Computed values

Al2O3/Al0.25Ga0.75N(0001) interface, Al atom (bonded to 3 N at 1.87 to 1.89 Å and 1 S at 2.24 Å; bonded to the added S; 1.7 Å into the Al0.25Ga0.75N from the interface at the N face (000-1) of Al0.25Ga0.75N) at an N dangling bond (backed by two Ga and one Al) with S in place of the N (charge 0; 0.6 Å into the Al0.25Ga0.75N from the interface at the N face (000-1) of Al0.25Ga0.75N) in a stack | HSE06 ΔSCF (remark: atoms' shifts narrowly missed their lab check; one small model of the interface; the glass has partly ordered; the frozen core made Al's shifts 12% off in test molecules) | shift in the aluminum 2p core-electron binding energy from its mean inside the pristine Al0.25Ga0.75N: 0.21 eV
Al2O3/GaN(0001) interface, Al atom (bonded to 4 O at 1.76 to 1.84 Å; 3.2 Å from the defect's centre; 4.8 Å into the amorphous Al2O3 from the interface at the Ga face (0001) of GaN) at interstitial H (charge +1; 2.6 Å into the amorphous Al2O3 from the interface at the Ga face (0001) of GaN) in a stack | PBEsol ΔSCF on HSE06 geometries (remark: atoms' shifts narrowly missed their lab check; one small model of the interface; the glass has partly ordered; the frozen core made Al's shifts 12% off in test molecules) | ΔBE(Al 2p) vs. the interior mean of defect-free amorphous Al2O3: 0.66 eV | initial-state component of the Al 2p binding-energy shift, referenced to the average peak position inside the pristine a-Al2O3: 0.63 eV | core-hole relaxation contribution to the Al 2p chemical shift vs. the defect-free a-Al2O3 interior average: 0.03 eV
amorphous Al2O3/amorphous In3GaZn2O8 heterostructure, Al atom (bonded to 4 O at 1.73 to 1.83 Å; 2.4 Å from the defect's centre; 0.8 Å into the amorphous Al2O3 from the interface) at an O vacancy with added H (charge +3; 1.2 Å into the amorphous In3GaZn2O8 from the interface) in a stack | HSE06 ΔSCF (remark: atoms' shifts narrowly missed their lab check; one small model of the interface; includes a wider rearrangement of the stack; atoms move off their sites; the passivant doesn't stay bonded at the defect; the frozen core made Al's shifts 12% off in test molecules) | ΔBE(Al 2p) vs. the interior mean of defect-free amorphous Al2O3: 1.80 eV
amorphous Al2O3/amorphous InGa3Zn2O8 heterostructure, added Al atom (bonded to 4 O at 1.77 to 1.85 Å; 2.1 Å into the amorphous InGa3Zn2O8 from the interface) at Al on Ga's site (charge 0; 2.1 Å into the amorphous InGa3Zn2O8 from the interface) in a stack | PBEsol ΔSCF on HSE06 geometries (remark: atoms' shifts narrowly missed their lab check; one small model of the interface; the frozen core made Al's shifts 12% off in test molecules; includes this model's interface dipole) | ΔBE(Al 2p) vs. the interior mean of defect-free amorphous Al2O3: 0.19 eV | initial-state component of the Al 2p binding-energy shift, referenced to the average peak position inside the pristine a-Al2O3: 0.43 eV | core-hole relaxation contribution to the Al 2p chemical shift vs. the defect-free a-Al2O3 interior average: -0.24 eV
HfO2 (amorphous) contacted on both sides by Ti3AlC(001), Al atom (bonded to 1 N at 1.84 Å and 7 Ti at 2.79 to 3.17 Å; bonded to the added N; in the electrode's outer plane) at N on O's site (1.6 Å into the amorphous HfO2 from the electrode's outer plane) in a stack | PBEsol ΔSCF on r²SCAN geometries (remark: atoms' shifts narrowly missed their lab check; one small model of the interface; the stack's own moments are left out; the frozen core made Al's shifts 12% off in test molecules) | XPS binding-energy shift of Al 2p from the same atom's defect-free value: -0.39 eV | initial-state term of ΔE_B(Al 2p) relative to the same atom in the defect-free model: -0.41 eV | final-state contribution to the Al 2p core-level shift relative to the same atom without the defect: 0.02 eV
m-ZrO2, aluminum replacing zirconium complexed with aluminum replacing zirconium, charge -2, atom: Al with 5 O at 1.85 to 2.00 Å, part of the defect | PBEsol ΔSCF on r²SCAN geometries (remark: such values missed their lab check, which had only other elements) | ΔE_B(Al 2p) relative to Al_Zr (q = -1): -0.23 eV
bixbyite In2O3(001) capped with amorphous Al2O3, Al atom (bonded to 4 O at 1.73 to 1.85 Å; 1.9 Å from the defect's centre; 0.9 Å into the amorphous Al2O3 from the interface) at an O vacancy (charge +2; 0.1 Å into the amorphous Al2O3 from the interface) in a stack | HSE06 ΔSCF (remark: atoms' shifts narrowly missed their lab check; one small model of the interface; includes a wider rearrangement of the stack; the frozen core made Al's shifts 12% off in test molecules) | ΔBE(Al 2p) vs. the interior mean of defect-free amorphous Al2O3: 0.62 eV
Si3N4 on polar Al0.25Ga0.75N surfaces, Al atom (bonded to 1 H at 1.75 Å and 4 N at 1.93 to 2.00 Å; bonded to the added H; 3.2 Å into the Al0.25Ga0.75N from the interface at the metal face (0001) of Al0.25Ga0.75N) at interstitial H (charge -1; 2.6 Å into the Al0.25Ga0.75N from the interface at the metal face (0001) of Al0.25Ga0.75N) in a stack | r²SCAN ΔSCF on HSE06 geometries (remark: atoms' shifts narrowly missed their lab check; one small model of the interface; the frozen core made Al's shifts 12% off in test molecules) | XPS binding-energy shift of Al 2p from the same atom's defect-free value: -0.67 eV
Al2O3 on As-terminated In0.5Ga0.5As(001), Al atom (bonded to 5 O at 1.84 to 2.21 Å and 1 As at 2.59 Å; bonded to the added O; 1.3 Å into the amorphous Al2O3 from the interface) at an As dangling bond (backed by one Al, one Ga and one In) with added OH (charge -2; 0.1 Å into the In0.5Ga0.5As from the interface) in a stack | r²SCAN ΔSCF on HSE06 geometries (remark: atoms' shifts narrowly missed their lab check; one small model of the interface; the alloy is an ordered stand-in; the passivant doesn't stay bonded at the defect; the defect has rebonded away from its first site; the frozen core made Al's shifts 12% off in test molecules) | ΔBE(Al 2p) vs. the interior mean of defect-free amorphous Al2O3: -1.06 eV
cubic Y2O3, aluminum replacing yttrium complexed with aluminum replacing yttrium, charge 0, on the Y site with 6 O at 2.25 to 2.33 Å and the Y site with 6 O at 2.28 Å, atom: Al with 5 O at 1.85 to 2.05 Å, part of the defect | PBEsol ΔSCF on r²SCAN geometries (remark: such values missed their lab check, which had only other elements) | ΔE_B(Al 2p) relative to Al_Y (q = 0): -0.02 eV
alpha-Al2O3, carbon replacing oxygen complexed with lanthanum replacing aluminum, charge 0, atom: Al with 4 O at 1.76 to 2.19 Å and 1 C at 1.91 Å, 1.9 Å from the defect | r²SCAN ΔSCF (remark: such values missed their lab check, which had only other elements) | Al 2p core-level shift relative to the perfect crystal: -0.84 eV | initial-state contribution to the Al 2p core-level shift relative to the perfect crystal: -0.65 eV | final-state contribution to the Al 2p core-level shift relative to the perfect crystal: -0.19 eV
Al2O3 on 4H-SiC(0001), Al atom (bonded to 2 O at 1.77 to 1.78 Å and 1 C at 1.97 Å; 1.9 Å from the defect's centre; 1.1 Å into the amorphous Al2O3 from the interface at the C face (000-1) of 4H-SiC) at an O vacancy (charge 0; 1.8 Å into the amorphous Al2O3 from the interface at the C face (000-1) of 4H-SiC) in a stack | r²SCAN ΔSCF on HSE06 geometries (remark: atoms' shifts narrowly missed their lab check; one small model of the interface; the frozen core made Al's shifts 12% off in test molecules) | XPS binding-energy shift of Al 2p from the same atom's defect-free value: -0.38 eV
rhombohedral LaAlO3 (R-3c), copper replacing aluminum, charge +2, atom: Al with 6 O at 1.86 to 1.99 Å, 3.9 Å from the defect | r²SCAN ΔSCF (remark: such values missed their lab check, which had only other elements; the ground state's spin is unsure; less sure, as charge may have moved towards the hole) | Al 2p core-level shift relative to the perfect crystal: 0.21 eV | final-state contribution to the Al 2p core-level shift relative to the perfect crystal: -0.11 eV
diamond (C), substitutional aluminum atom complexed with a substitutional sulfur atom, charge +1, atom: Al with 6 C at 1.73 to 2.16 Å and 1 S at 2.06 Å, part of the defect | PBEsol ΔSCF on r²SCAN geometries (remark: such values missed their lab check, which had only other elements; one k-point can split like atoms by about 0.3 eV) | ΔE_B(Al 2p) relative to Al_C (q = -1): 3.25 eV
HfZrO4 (Pc), aluminum replacing zirconium complexed with tantalum replacing hafnium, polar orthorhombic phase, Hf and Zr in alternate (001) planes, charge -2, atom: Al with 6 O at 1.90 to 2.03 Å, part of the defect | PBEsol ΔSCF on r²SCAN geometries (remark: such values missed their lab check, which had only other elements) | ΔE_B(Al 2p) relative to Al_Hf (q = -1): -0.22 eV
Al2O3 on Si(001), Al atom (bonded to 5 O at 1.77 to 2.04 Å; 2.6 Å from the defect's centre; 2.0 Å into the amorphous Al2O3 from the interface) at an O vacancy with added 2 H (charge 0; 0.2 Å into the Si from the interface) in a stack | PBEsol ΔSCF on HSE06 geometries (remark: atoms' shifts narrowly missed their lab check; one small model of the interface; includes a wider rearrangement of the stack; the frozen core made Al's shifts 12% off in test molecules) | ΔBE(Al 2p) vs. the interior mean of defect-free amorphous Al2O3: -0.14 eV | initial-state component of the Al 2p binding-energy shift, referenced to the average peak position inside the pristine a-Al2O3: 0.21 eV | core-hole relaxation contribution to the Al 2p chemical shift vs. the defect-free a-Al2O3 interior average: -0.35 eV